DFT results

## corundum-type Ti2O3 (space group R-3c)
revPBE+D3 results
formation energy: -2.81 eV per atom
observed: formation enthalpy -1520.9 kJ/mol (β, 298 K)

## BiMn2O5 (space group Pbam)
r²SCANh results
formation energy: -1.82 eV per atom

## Na3Sn2ClF6 (space group R-3c)
optB86b-vdW results
formation energy: -2.50 eV per atom

## beta-CdP2
HSE06+D3 results
formation energy: -0.13 eV per atom

## alpha-AsMn (space group P63/mmc, no. 194)
DFT-PBE results
formation energy: -0.21 eV per atom
observed: formation enthalpy -13.7 kcal/mol (298 K)

## hexagonal Laves phase CaMg2
SCAN results
formation energy: -0.11 eV per atom
observed: formation enthalpy -39.4 kJ/mol (Laves phase, 298 K, acid solution calorimetry)

## GaS9SbSm4 (space group Aea2, no. 41)
DFT-PBE results
formation energy: -1.55 eV per atom

## β-O2Pb
vdW-DF3-opt2 results
formation energy: -0.94 eV per atom
observed: formation enthalpy -66.12 kcal/mol (β, 298 K)

## O2U (space group Fm-3m, no. 225)
MS2 results
formation energy: -3.24 eV per atom
observed: formation enthalpy -1085 kJ/mol (uraninite, 298.15 K, combustion calorimetry)

## α-ThSi2-type LaSi2
DFT-HSE06 results
formation energy: -0.70 eV per atom
observed: formation enthalpy -183 kJ/mol (298 K)

## CaSi2B2O8 (space group Pnma)
DFT-PBEsol results
formation energy: -2.85 eV per atom

## K2Si2O5 (space group Cc)
revTPSS results
formation energy: -2.55 eV per atom
observed: formation enthalpy -2508.7 kJ/mol (monoclinic, 298 K)

## delafossite CuInO2
r²SCAN+D3 results
formation energy: -1.33 eV per atom

## LuCo3B2 (space group P6/mmm)
vdW-DF3-opt2 results
formation energy: -0.55 eV per atom

## InNaO6Te2 (space group Pbca, no. 61)
DFT-r2SCAN results
formation energy: -1.46 eV per atom

## orthorhombic Ru2Si3
BLYP results
formation energy: -0.39 eV per atom